Computed values

## bare NiSi(010), in the setting Pnma, whose b is the shortest axis, surface Ni atom (bonded to 4 Si, and to N of the adsorbate; level with the adsorbate-free surface's top heavy atom) beside reacted NF3 (split into N (on Ni and Si) and 3 × F (on Si)), coverage 0.89 per nm²
PBEsol ΔSCF on r2SCAN+rVV10 geometries results
remark: its lab check passed, but had no case like this; the thin slab distorts; the surface is metastable, as it has a lower form; other products may be lower
Ni 2p3/2 binding energy shift relative to the substrate peak: -0.96 eV